Q: What does DFT (r2SCAN) give for Rh2Ir3S8 (C2/m)?
A: The mean imaginary dielectric constant ε₂ due to interband transitions at wavelengths of 800 to 2500 nm is 17.

Task: estimate the DFT (r2SCAN) result for Ti8C2N3 (C2/m).
Answer: mean imaginary dielectric constant ε₂ due to interband transitions at wavelengths of 800 to 2500 nm 33

Task: estimate the DFT (r2SCAN) result for rhombohedral Ti3N2 (R-3c).
Answer: mean imaginary dielectric constant ε₂ due to interband transitions at wavelengths of 800 to 2500 nm 34

Q: What does DFT (r2SCAN) give for hexagonal Hf3Ti2Sn3 (P63/mcm)?
A: The mean imaginary dielectric constant ε₂ due to interband transitions at wavelengths of 800 to 2500 nm is 27.

Task: estimate the DFT (r2SCAN) result for tetragonal Ca4Ag3Au (P4/mmm).
Answer: mean imaginary dielectric constant ε₂ due to interband transitions at wavelengths of 800 to 2500 nm 4.1

Q: What does DFT (r2SCAN) give for orthorhombic ScZrSi2 (Amm2)?
A: The mean imaginary dielectric constant ε₂ due to interband transitions at wavelengths of 800 to 2500 nm is 25.

Q: What does r2SCAN+rVV10 give for monoclinic Y4Bi2AsP (P2/m)?
A: The mean imaginary dielectric constant ε₂ due to interband transitions at wavelengths of 800 to 2500 nm is 10.

Task: estimate the DFT (r2SCAN) result for orthorhombic Y6CuAl5 (Cmmm).
Answer: mean imaginary dielectric constant ε₂ due to interband transitions at wavelengths of 800 to 2500 nm 19

Task: estimate the DFT (r2SCAN) result for tetragonal CaRu2Zn2B (P4/mmm).
Answer: mean imaginary dielectric constant ε₂ due to interband transitions at wavelengths of 800 to 2500 nm 29

Task: estimate the DFT (r2SCAN) result for orthorhombic NiRhSi (Pnma).
Answer: mean imaginary dielectric constant ε₂ due to interband transitions at wavelengths of 800 to 2500 nm 32

Q: What does DFT (r2SCAN) give for trigonal BaSrZn2Ge2 (P-3m1)?
A: The mean imaginary dielectric constant ε₂ due to interband transitions at wavelengths of 800 to 2500 nm is 11.

Task: estimate the DFT (r2SCAN) result for monoclinic YRuGeSi (P21/m).
Answer: mean imaginary dielectric constant ε₂ due to interband transitions at wavelengths of 800 to 2500 nm 20

Task: estimate the DFT (r2SCAN) result for orthorhombic NbSn2 (Fddd).
Answer: mean imaginary dielectric constant ε₂ due to interband transitions at wavelengths of 800 to 2500 nm 35

Q: What does DFT (r2SCAN) give for tetragonal BaMnAgP (P4/nmm)?
A: The mean imaginary dielectric constant ε₂ due to interband transitions at wavelengths of 800 to 2500 nm is 26.

Q: What does r2SCAN+rVV10 give for hexagonal Dy6FeTe2 (P-62m)?
A: The mean imaginary dielectric constant ε₂ due to interband transitions at wavelengths of 800 to 2500 nm is 36.

Task: estimate the DFT (r2SCAN) result for tetragonal CaZr2H7 (I4mm).
Answer: mean imaginary dielectric constant ε₂ due to interband transitions at wavelengths of 800 to 2500 nm 20

Q: What does DFT (r2SCAN) give for Sr2Pd6Sb3 (P-62m)?
A: The mean imaginary dielectric constant ε₂ due to interband transitions at wavelengths of 800 to 2500 nm is 31.

Q: What does DFT (r2SCAN) give for orthorhombic Hf2Zn3Ga (Pmm2)?
A: The mean imaginary dielectric constant ε₂ due to interband transitions at wavelengths of 800 to 2500 nm is 24.

Task: estimate the DFT (r2SCAN) result for tetragonal Ru2IrGa3 (P4/mmm).
Answer: mean imaginary dielectric constant ε₂ due to interband transitions at wavelengths of 800 to 2500 nm 11

Q: What does r2SCAN+rVV10 give for orthorhombic YSn2Te4 (Cmcm)?
A: The mean imaginary dielectric constant ε₂ due to interband transitions at wavelengths of 800 to 2500 nm is 7.2.

Task: estimate the DFT (r2SCAN) result for Y2AuZn16 (R3m).
Answer: mean imaginary dielectric constant ε₂ due to interband transitions at wavelengths of 800 to 2500 nm 51

Q: What does DFT (r2SCAN) give for tetragonal Sc2MgCoC (P4/mmm)?
A: The mean imaginary dielectric constant ε₂ due to interband transitions at wavelengths of 800 to 2500 nm is 31.

Q: What does DFT (r2SCAN) give for orthorhombic BaPd5P2 (Immm)?
A: The mean imaginary dielectric constant ε₂ due to interband transitions at wavelengths of 800 to 2500 nm is 22.

Q: What does DFT (r2SCAN) give for trigonal V3Cr8Al (P3m1)?
A: The mean imaginary dielectric constant ε₂ due to interband transitions at wavelengths of 800 to 2500 nm is 55.

Task: estimate the DFT (r2SCAN) result for monoclinic La5RuIr2 (Cm).
Answer: mean imaginary dielectric constant ε₂ due to interband transitions at wavelengths of 800 to 2500 nm 32

Q: What does DFT (r2SCAN) give for tetragonal Sr5Pt2Sn (I4/mcm)?
A: The mean imaginary dielectric constant ε₂ due to interband transitions at wavelengths of 800 to 2500 nm is 16.

Q: What does DFT (r2SCAN) give for tetragonal Ta4Rh5Zn (P4/mmm)?
A: The mean imaginary dielectric constant ε₂ due to interband transitions at wavelengths of 800 to 2500 nm is 26.

Task: estimate the DFT (r2SCAN) result for monoclinic CaAg2Au8 (C2/m).
Answer: mean imaginary dielectric constant ε₂ due to interband transitions at wavelengths of 800 to 2500 nm 47

Q: What does DFT (r2SCAN) give for Y3Pt2Ga9 (Immm)?
A: The mean imaginary dielectric constant ε₂ due to interband transitions at wavelengths of 800 to 2500 nm is 31.

Q: What does DFT (r2SCAN) give for orthorhombic NbRh3Sn2 (Imma)?
A: The mean imaginary dielectric constant ε₂ due to interband transitions at wavelengths of 800 to 2500 nm is 42.

Task: estimate the DFT (r2SCAN) result for monoclinic LaAu11Ga (C2/m).
Answer: mean imaginary dielectric constant ε₂ due to interband transitions at wavelengths of 800 to 2500 nm 52

Task: estimate the DFT (r2SCAN) result for tetragonal Co2Pt3Zn (P4/mmm).
Answer: mean imaginary dielectric constant ε₂ due to interband transitions at wavelengths of 800 to 2500 nm 34